Simulation summary

WRh8 [I4/mmm], (100) surface, 8.1 Å film; DFT-LDA (remark: doubtful: it includes the strain energy of another functional's geometry); surface energy σ 3.08 J m⁻²